Computed values

crystal	theory	remark	formation energy E_f with respect to gaseous CH₄, H₂O and H₂ [eV]
CH₂CH₂OH adsorbed on the Cu(111) surface	rev-vdW-DF2	this method missed its lab check	2.17